DFT results

BBr2CH3 + Al(CH3)3 → BBr(CH3)2 + Al(CH3)2Br (gas-phase ligand exchange) by ωB97M-V//ωB97X-D3(BJ) -> κ_Eck at 100 °C for the highest-lying TS 1, κ_Eck at 200 °C for the highest-lying TS 1, κ_Eck at 300 °C for the highest-lying TS 1, κ_Eck at 400 °C for the highest-lying TS 1
abstraction Ta(CH3)3Cl2(g) + CH3(g) → Ta(CH2)(CH3)2Cl2(g) + CH4(g) by ωB97M-V//ωB97X-D3(BJ) -> κ_Eck at 100 °C for the highest-lying TS 8, κ_Eck at 200 °C for the highest-lying TS 3.4, κ_Eck at 300 °C for the highest-lying TS 2.3, κ_Eck at 400 °C for the highest-lying TS 1.8